DFT results

Si–H bond cleavage in Si(OH)2F-H by OH⁻ in aqueous solution, plus 3 explicit H2O, etchant conc. 1 M, proceeding associatively | ωB97M-V/SMD//B3LYP-D4 (remark: this method missed its lab check) | ΔG‡ at 25 °C (maximum rise in G from the reactants or any prior minimum) 46.6 kJ mol⁻¹ | per-bond log10 TST rate (rate in s⁻¹) for 1 M etchant at T = 25 °C 4.6 | dilute-limit log k at 25 °C (k = second-order Eyring rate constant per bond in M⁻¹ s⁻¹) 8.3
Cu native-oxide surrogate, Cu2O(100) with 5.6 bridging OH per square nanometer, acetylacetone (enol) adsorbed, in-plane cell area 1.43 nm², pressure of the gas 10 Pa | transition-state theory on r2SCAN+rVV10 (remark: not checked against measurements) | common logarithm of the fraction of sites occupied by the intact molecule at equilibrium at 250 °C, disregarding reactions -5.7
amorphous Ta2O5 surface with an OH density of 4.7 nm⁻², reaction C3H9OSi* + H2O → C3H10OSi + OH* at a full inhibitor layer of (dimethylamino)trimethylsilane (bound by SiMe3(NMe2) + H* → SiC3H9* + C2H7N; 3.9 per nm²), in-plane cell area 1.27 nm², pressure of the gas 10 Pa | transition-state theory on HSE06-D3(BJ)//r2SCAN+rVV10 (remark: r2SCAN+rVV10 missed its lab check on layers' densities and losses; one patch of a glass that a learned potential made; the loss may only thin the layer; the slab has a lower form) | log10 of the net rate per site in s⁻¹ at 150 °C, for this reaction in the absence of competing ones -1.6 | log10 of the net rate per site in s⁻¹ at 250 °C, for this reaction in the absence of competing ones -1.0 | log10 of the net rate per site in s⁻¹ at 350 °C, for this reaction in the absence of competing ones -0.6 | log10 of the net rate per site in s⁻¹ at 450 °C, for this reaction in the absence of competing ones -0.3
gas-phase dissociation ZnCl(iPr-amd) → ZnCl + iPr-amd, iPr-amd: N,N'-diisopropylacetamidinato | ωB97M-V//ωB97X-D3(BJ) (remark: not checked against measurements) | bond dissociation energy (BDE) at 0 K 3.80 eV
Ge in Fd-3m, in compression along [111], other stresses relaxed | r2SCAN | lowest vibrational frequency of a small supercell strained 16% in compression (rigid translations removed, imaginary shown as negative) 1.82 THz
unsupported (101) nanosheet comprising 6 cationic layers of t-HfO2 (P42/nmc), indexing cell: 3.6 × 3.6 × 5.2 Å, surfaces: bare, defects per 45 Å² cell: 1 Be_Hf and 1 V_O, dopant position: second cation layer | r2SCAN+rVV10 (remark: not checked against measurements; the doped film is only metastable) | mean effective co-ordination number of beryllium 4.0 | average Be bond length 1.682 Å | average Bader effective charge of Be 1.74 e | d_min(Be–V_O) 3.72 Å | mean bond-vector change far from the dopant atoms 0.04 Å
free-standing (010) slab of polar orthorhombic (Pca21) HfO2 with 6 cation layers, polarization along c, NH3 adsorbed on both sides, 1 per side per 26 Å² surface cell | r2SCAN on r2SCAN+rVV10 geometries (remark: not checked against measurements; sensitive to the arrangement of H) | vacuum-level difference ΔE_vac between the two sides (absolute value) 0.01 eV
Zr(NEtMe)4 adsorbed on amorphous Al2O3 with 7.2 F per nm², non-dissociative adsorption, θ = 0.45 nm⁻² | r2SCAN+rVV10 (remark: not checked against measurements; one small patch, and a learned potential made the glass; the surface is metastable, as it has a lower form) | Ead (negative values indicate attraction to the surface) -2.77 eV
O-site vacancy in 1:5 In:Zn amorphous oxide (cation atomic ratio), independent structural model 4 with 150 atoms | HSE06 (relaxed in HSE06) (remark: a learned potential made the glass; not checked against measurements; the highest saddle's energy is only estimated) | migration energy for long-range transport measured from the global-minimum site, charge state +2 1.21 eV
bare ruthenium(0001), reaction [C4H9S]* + Ru(dmbd)(CO)3 → [C4H9S]Ru(dmbd)(CO)2* + CO (Ru(dmbd)(CO)3 = tricarbonyl(2,3-dimethylbutadiene)ruthenium) at a full inhibitor layer of butanethiol (bound by BuSH → C4H9S* + ½ H2; 5.7 per nm²), in-plane cell area 1.57 nm², pressure of the gas 10 Pa | transition-state theory on rev-vdW-DF2//r2SCAN+rVV10 (remark: not checked against measurements; from a constrained structure, not a true saddle; with estimated vibrations) | log10 of the forward rate constant from the adsorbed state (s⁻¹) at 250 °C -52.8
perovskite phase of SrZrO3, monodomain Pnma crystal, T = 0 K, strain clamped at the stress-free state, pseudocubic axes with a ≤ b ≤ c | r2SCAN+rVV10 with PBEsol's Born charges and ε∞ (remark: not checked against measurements) | secant permittivity along a between ±1 MV/cm 35.9 | induced polarization along the a axis at E = 1 MV/cm 3.09 μC cm⁻² | energy storage density (ESD) for a field of 1 MV/cm parallel to a 1.55 J/cm³
In2S3/In2S3 bilayer with α-In2Se3-type layers, sixfold sides facing each other and stacking sequence AbBcA BaCcB, stacking listed bottom to top, anions in uppercase, under an out-of-plane electric field D/ε0, positive pointing up, fixed atomic positions, step = top minus bottom vacuum potential, excluding the drop of the applied field itself | LDA (remark: not checked against measurements) | potential step ΔV under a vertical field of 2 V/nm 3172.9 mV
gaseous AsH2(OEt), name: ethoxyarsine | ωB97M-V//ωB97X-D3(BJ) (remark: not checked against measurements) | vertical ionization energy 10.14 eV | adiabatic ionization energy 9.05 eV
normal Si-Si bond close to the Si(001)/SiO2 interface in model 3, 1.6 Å into the Si from interface 1, total charge 0, reaction: Si-Si + H2 → Si-H + H-Si | r2SCAN (remark: one path at one site in one model; not checked against measurements) | transition-state energy, ETS, with the bare neutral site and H2 in the gas phase as the energy zero 2.38 eV | EFS relative to neutral site + H2(g) 0.77 eV
aqueous equilibrium [Sb(OH)3] + H3PO4 + H2O ⇌ [Sb(H2PO4)(OH)2(H2O)2], ligand, in any protonation state: phosphate | ωB97M-V/C-PCM//B3LYP-D4 with no outer waters (remark: not checked against measurements, and ωB97M-V/SMD's mean absolute error on binding constants is 8.1 log units) | log Keq at 25 °C 3.4
Mo(110)-(2×1) with 0.5 ML of O in threefold hollow sites, surface Mo atom (bonded to 14 Mo; 3.4 Å below the surface's top heavy atom; one of 16 alike) | r2SCAN on r2SCAN+rVV10 geometries | ground-state QTAIM charge of Mo 0.04 e | final-state partial charge on Mo from Bader analysis, including the charge of the core hole -0.47 e | range of initial-state Mo 3d5/2 core-level shifts among like atoms (max − min) 0.07 eV
Σ75 (7-51)[11-2] symmetric tilt grain boundary in rock-salt MgO | PBEsol (remark: not checked against measurements) | EGB 2.126 J m⁻²
amorphous In-Ga oxide (In:Ga = 1:2), Ga atom (bonded to 4 O; 3.70 Å from the defect) at an O vacancy (charge 0; the missing O was bonded to 1 In and 2 Ga; nearest metals Ga at 1.6 Å, Ga at 1.8 Å, In at 2.2 Å, Ga at 3.2 Å and Ga at 3.5 Å) | r2SCAN (remark: such values missed their lab check; a learned potential made the glass) | NQCC C_Q for Ga-71 -15.7 MHz | EFG tensor asymmetry 0.75
amorphous InGaZnO4 of low density (5.53 g/cm³), In atom (bonded to 4 O; 2.90 Å from the defect) at an O vacancy holding one H (charge +1; as H on metal; the missing O was bonded to 3 In and 1 Zn; nearest metals In at 1.8 Å, In at 2.5 Å, In at 2.8 Å, In at 2.9 Å and Zn at 3.0 Å) | HSE06 on r2SCAN geometries (remark: such values missed their lab check, which had only other elements; a learned potential made the glass) | indium-115 quadrupolar coupling C_Q 199 MHz
reaction Ta(N(CH3)2)5(NH2)* → Ta(N(CH3)2)5* + NH2* on N-terminated ε-TaN(10-11) | harmonic transition-state theory on optB88-vdW//rev-vdW-DF2 (remark: the same calculation in rev-vdW-DF2 missed its lab check on barriers) | 200 °C forward rate constant, log10(k/s⁻¹) 4.7 | 300 °C forward rate constant, log10(k/s⁻¹) 6.0 | 400 °C forward rate constant, log10(k/s⁻¹) 7.0 | log10 of the reverse rate constant in s⁻¹ at 300 °C, per site at unit coverages -6.3
ZrIr in #63, (110)-oriented single crystal, current direction [001], completely diffuse boundary scattering at the surfaces | r2SCAN + a Boltzmann size-effect model (remark: not checked against measurements; its bulk resistivity comes from a calculation that missed its lab check) | resistivity of a 5 nm wide square wire at 295 K 47.8 μΩ cm | resistivity of a 10 nm wide square wire at 295 K 31.5 μΩ cm | resistivity of a 20 nm wide square wire at 295 K 22.9 μΩ cm
a-SiBCN containing 8 at.% H (Si28B24N54C8H10 cell), reaction B-N + H2 → B-H + H-N of one molecule with one B-N bond, at one 1.44 Å bond picked for a low product, with the attacked B bonded to 2 N and 1 C, and the leaving N to 1 H and 2 B at angles of 104° and 114° to the bond | r2SCAN+rVV10 (remark: this method missed its lab check on reaction energies; the glass is a bond-switching model; this glass's gap and easiest reactions may be those of defects) | ΔG_rxn (25 °C, each gas at 1 bar) -1.00 eV | ΔG_rxn (400 °C, each gas at 1 bar) -0.57 eV | ΔG_rxn (900 °C, each gas at 1 bar) 0.01 eV
amorphous In-Ga-Zn oxide (In:Ga:Zn = 1:1:2), Zn atom (neighbours O at 1.98, 1.98 and 2.02 Å; H at 1.61 Å; nearest metal Zn at 2.94 Å; 1.61 Å from the defect) at an O vacancy holding one H (charge -1; as H on metal; the missing O was bonded to 1 In, 1 Ga and 2 Zn; nearest metals Zn at 2.1 Å, In at 2.3 Å, Zn at 2.3 Å, Ga at 2.5 Å and Ga at 3.4 Å) | LAK ΔSCF on r2SCAN geometries (remark: not checked against measurements; a learned potential made the glass; metals trap two of the electrons, and in HSE06 such forms are almost never as stable as charge +1; includes a lasting rearrangement of the glass; without the cell's charged background, about 0.2 eV higher per unit of positive charge) | ΔBE(Zn 2p) relative to the Zn mean in the defect-free film 0.42 eV
wurtzite AlN doped with In (16.7% of all cation sites), with the dopants filling adjacent c-planes in sequence, Al40In8N48 cell at its equilibrium lattice parameters | PBEsol (remark: the same calculation in r2SCAN+rVV10 missed its lab check) | electromechanical coupling factor kt² 5.5 %
gas-phase ligand exchange Cu(P(CH3)3)Cp + AlH3 → CuH(P(CH3)3) + AlH2Cp | PW6B95-D3(BJ)//ωB97X-D3(BJ) (remark: not checked against measurements) | ΔrH(298 K) 28.3 kJ mol⁻¹
reaction Al(CH3CH(CH2)CH3)I2* → AlI2* + CH3CH(CH2)CH3* on Al-terminated θ-CuAl2(001) | optB88-vdW//rev-vdW-DF2 (remark: this method puts whole depositions too far uphill) | ΔEr (each adsorbed species calculated separately) 0.15 eV
(2×1)-reconstructed Si(100) carrying one Cl on every dimer atom, etch step (*Si)SiCl3 + Cl(g) → *Si• + SiCl4(g) (Cl• breaking the last Si-Si back bond; once the site has reacted with 2 Cl2; Ge in place of one of the site's Si neighbours), surface area of 1.18 nm² per cell | transition-state theory on RPBE//r2SCAN+rVV10 (remark: r2SCAN+rVV10 missed its lab check on barriers; a lower path may exist; includes the strain of a crowded layer; semilocal DFT tends to lower or remove radicals' barriers; without the halogen atom's spin-orbit coupling) | common logarithm of the reaction frequency per free site in s⁻¹ at 25 °C, gas supplied at 1 Torr -1.5 | common logarithm of the reaction frequency per free site in s⁻¹ at 250 °C, gas supplied at 1 Torr 1.1 | common logarithm of the reaction frequency per free site in s⁻¹ at 600 °C, gas supplied at 1 Torr 2.5
the 180° domain wall on (10-10) in wurtzite Al0.333Ga0.667N, the zigzag inversion boundary IDB*, one random arrangement of 216 sites | HSE06 on r2SCAN+rVV10 geometries (remark: not checked against measurements) | EDW 307 mJ/m² | mean areal energy barrier for flat-wall motion over one step 561 mJ/m²
one Sn atom on unsupported monolayer 1H-MoS2 with a 21.8° tilt boundary of pentagon-heptagon pairs, S-S bonded | rev-vdW-DF2 on r2SCAN+rVV10 geometries (remark: the same calculation in r2SCAN+rVV10 missed its lab check; the top is a crossing of two electronic states) | penetration transition-state energy vs. free atom -0.68 eV | transition-state energy of through-layer migration, adatom on the pristine layer as reference 0.52 eV
the gas-phase dissociation SFCl → SCl + F | ωB97M-V//ωB97X-D3(BJ) (remark: not checked against measurements) | bond dissociation energy (BDE) at 0 K 3.59 eV
gas-phase dissociative ionization e⁻ + AlMe(OSiMe3) → AlMe⁺ + OSiMe3 + 2 e⁻ | PBE0-D3(BJ)//ωB97X-D3(BJ) (remark: not checked against measurements) | Eth (thermochemical, 0 K) 11.84 eV
H at an interstitial site in amorphous Ga-Zn oxide (Ga:Zn = 1:5 at. ratio), independent structural model 3 with 150 atoms | HSE06 (relaxed in HSE06) + transition-state theory with r2SCAN prefactors (remark: a learned potential made the glass; the activation energy is too high, to judge by measurements) | lg(D / cm² s⁻¹) at 100 °C for q = +1 -14.6 | lg(D / cm² s⁻¹) at 200 °C for q = +1 -11.7 | lg(D / cm² s⁻¹) at 300 °C for q = +1 -10.0 | lg(D / cm² s⁻¹) at 400 °C for q = +1 -8.8